Calculated properties

Calculations on K2NiF4-type Ca2GeO4 (I4/mmm) (+1.5% biaxial strain in the (100) plane, other dimensions held) with rigid-ion Morse (force field) yield a strain-induced change in total energy of 5.995 meV per atom and a direction-averaged in-plane stress σip (positive for tension) of 5.228 GPa.

Calculations on tetragonal YCo2B2 (yttrium cobalt boride) (I4/mmm) (cell parameters taken from YCo2P2) with HSE12s yield a density of states within about 0.2 eV of the Fermi energy of 0.253 states/eV per atom.